Calculated properties

cubic ZrAuIn (space group F-43m), temperature: 900, bands: hse06, carriers: holes, doping: 19 by AMSET without the carriers' screening of phonons (r²SCAN's bands fitted to HSE06's, with spin-orbit coupling) → POP share of the total hole scattering rate at 900 K (pure crystal) 79 %, intrinsic hole–polar-phonon scattering rate at 900 K 35.7 per ps
TlCu3S2 (space group C2/m) by AMSET without the carriers' screening of phonons (r²SCAN's bands fitted to HSE06's, with spin-orbit coupling) → POP share of the total hole scattering rate at 900 K (pure crystal) 98 %, AMSET p-type PF_best/PF_worst at 900 K and the optimal doping for the best axis 18.0, peak thermoelectric power factor (PF) for holes along the most favorable axis calculated with AMSET at 900 K 14.6 μW/(cm K²), p-type conductivity at p = 10¹⁹ cm⁻³ and 900 K (AMSET) 5 S/cm, AMSET-calculated mobility at 900 K for a hole concentration of 10¹⁹ cm⁻³ 3 cm² V⁻¹ s⁻¹
cubic Au3Ge2Si3P6 (space group I-43m), temperature: 900, bands: hse06, carriers: holes, doping: 19 by AMSET without the carriers' screening of phonons (r²SCAN's bands fitted to HSE06's, with spin-orbit coupling) → POP share of the total hole scattering rate at 900 K (pure crystal) 67 %, intrinsic hole–polar-phonon scattering rate at 900 K 32.4 per ps, p-type conductivity at p = 10¹⁹ cm⁻³ and 900 K (AMSET) 99 S/cm, S (AMSET, p = 10¹⁹ cm⁻³, T = 900 K) 322 μV/K
YGeSbTe4 (space group Cm) by AMSET without the carriers' screening of phonons (r²SCAN's bands fitted to HSE06's, with spin-orbit coupling) → POP share of the total hole scattering rate at 900 K (pure crystal) 92 %, AMSET p-type PF_best/PF_worst at 900 K and the optimal doping for the best axis 13.9, peak thermoelectric power factor (PF) for holes along the most favorable axis calculated with AMSET at 900 K 14.6 μW/(cm K²), p-type conductivity at p = 10¹⁹ cm⁻³ and 900 K (AMSET) 15 S/cm, AMSET-calculated mobility at 900 K for a hole concentration of 10¹⁹ cm⁻³ 9 cm² V⁻¹ s⁻¹
rhombohedral LiGa6Si (space group R-3m), temperature: 900, bands: hse06, carriers: holes, doping: 19 by AMSET without the carriers' screening of phonons (r²SCAN's bands fitted to HSE06's, with spin-orbit coupling) → POP share of the total hole scattering rate at 900 K (pure crystal) 79 %, intrinsic hole–polar-phonon scattering rate at 900 K 33.8 per ps, p-type conductivity at p = 10¹⁹ cm⁻³ and 900 K (AMSET) 127 S/cm, S (AMSET, p = 10¹⁹ cm⁻³, T = 900 K) 361 μV/K